Calculated properties

1. rhombohedral Hf1 O6 Si1 Sn2 (space group R3), neutral Sn self-interstitial, 40-atom simulation cell: DD-r2SCANH (remark: doubtful) net spin moment of the cell 2 μB
2. Ba2P7I (space group P21/m), neutral Ba vacancy (next to 1 I and 10 P), 40-atom cell: r2SCAN+D4 (remark: doubtful) net spin moment of the cell 0.001 μB
3. monoclinic Ba2 Hf3 O8 (space group C2/m), P-for-O substitution (site 1 of 3), on 1 of 16 sublattice sites: PBEsol net spin moment of the cell 0.998 μB, largest spin moment on one atom 0.306 μB
4. RbCuCl3 (space group I4/mmm), neutral Cl vacancy (6-fold site), 40-atom cell: HSE12s net spin moment of the cell 1 μB, largest spin moment on one atom 0.787 μB
5. monoclinic WO3 (space group P21/c), Al substituting for W (site 2 of 2), 1 in 8: r2SCAN net spin moment of the cell 3 μB, largest spin moment on one atom 0.862 μB
6. tetragonal K3 Nb1 O8 (space group I-42m), Ba-for-K substitution (8-fold site), on 1 of 12 sublattice sites: r2SCAN net spin moment of the cell 1 μB, largest spin moment on one atom 0.140 μB
7. triclinic Br1 Cl3 Sb1 (space group P1), S-for-Br substitution (site 1 of 2), on 1 of 6 sublattice sites: r2SCAN net spin moment of the cell 1 μB, largest spin moment on one atom 0.651 μB
8. Ba4B2N4O (space group Cmce), Ge substituting for B, 1 in 8: PBEsol net spin moment of the cell 1 μB, largest spin moment on one atom 0.217 μB
9. tetragonal K3 N1 O3 (space group I4cm), Sr-for-K substitution (6-fold site), 16.7% Sr doping: PBEsol net spin moment of the cell 1 μB, largest spin moment on one atom 0.173 μB
10. cubic Li2PtH6 (lithium hexahydridoplatinate(IV)) (space group Fm-3m), Fe-for-Pt substitution, on 1 of 8 sublattice sites: LDA net spin moment of the cell 2 μB, largest spin moment on one atom 1.955 μB
11. rhombohedral Al2 O6 Zn3 (space group R3m), neutral Zn vacancy (site 1 of 3), 44-atom simulation cell: r2SCAN net spin moment of the cell 1.965 μB, largest spin moment on one atom 0.482 μB
12. trigonal Ba3 Fe2 Mg1 O9 (space group P-3m1), Co-for-Fe substitution, on 1 of 6 sublattice sites: r2SCAN net spin moment of the cell 3 μB, largest spin moment on one atom 3.040 μB
13. thortveitite-type scandium digermanate, Mn-for-Ge substitution, on 1 of 6 sublattice sites: LDA net spin moment of the cell 3 μB, largest spin moment on one atom 2.655 μB
14. Rb2CuVS4 (space group Fddd), Mo substituting for V, 1 in 4: r2SCAN+rVV10 net spin moment of the cell 1 μB, largest spin moment on one atom 0.612 μB
15. trigonal Mg1 Mo2 N4 Zn1 (space group P-3m1), neutral Mo vacancy, 32-atom simulation cell: r2SCAN (remark: doubtful: the moment doesn't fit the electron count, so bands are partly filled on this k-mesh) net spin moment of the cell 0.618 μB, largest spin moment on one atom 0.115 μB
16. orthorhombic Mg1 Ra2 Sb2 (space group Ibam), neutral Sb self-interstitial, 30-atom simulation cell: r2SCAN net spin moment of the cell 1 μB, largest spin moment on one atom 0.333 μB
17. hexagonal Mo3 Ni2 O8 (space group P6_3mc), Bi-for-Ni substitution (6-fold site), on 1 of 4 sublattice sites: HISS net spin moment of the cell 5 μB
18. UO2 (space group Fm-3m), neutral U vacancy, 24-atom cell: OFR2 net spin moment of the cell 10 μB, largest spin moment on one atom 1.500 μB
19. hexagonal BaTiO3 (space group P63/mmc), Cr substituting for Ti (site 1 of 2), 1 in 6: WC net spin moment of the cell 2 μB, largest spin moment on one atom 1.832 μB
20. Al4PAsSb2 (space group R3m), neutral Al-on-Sb antisite (site 2 of 2), 32-atom cell: LDA (remark: doubtful) net spin moment of the cell 0.072 μB
21. rhombohedral Hg1 Se2 Te2 Zn3 (space group R3m), Fe-for-Zn substitution (site 2 of 3), on 1 of 12 sublattice sites: r2SCAN (remark: doubtful: the run may have ended in a false, metastable or unconverged electronic or spin state) net spin moment of the cell 3.97 μB
22. SrHfO3 (space group Pnma), In substituting for Hf, 1 in 8: LDA (remark: doubtful: the moment doesn't fit the electron count, so bands are partly filled on this k-mesh) net spin moment of the cell 0.894 μB, largest spin moment on one atom 0.091 μB
23. tetragonal Al1 Mg2 Na1 S4 (space group I-42m), Si-for-Al substitution, on 1 of 8 sublattice sites: r2SCAN net spin moment of the cell 1 μB, largest spin moment on one atom 0.258 μB
24. delafossite CuInO2 (space group R-3m), Pd substituting for In, 1 in 7: r2SCAN0 net spin moment of the cell 1 μB